DFT results

hybrid DFT (HSE06) gives an adsorbed selenium atom on freestanding single-layer WSe2 (2H phase) under a biaxial tensile strain of 2% (remark: not checked against measurements) a binding energy of the free neutral atom to the sheet (positive if bound) of 0.96 eV. hybrid DFT (HSE06) predicts that a single Sn atom adsorbed on a suspended 2H-MoSe2 monolayer (remark: not checked against measurements) has a binding energy of the free neutral atom to the sheet (positive if bound) of 0.73 eV.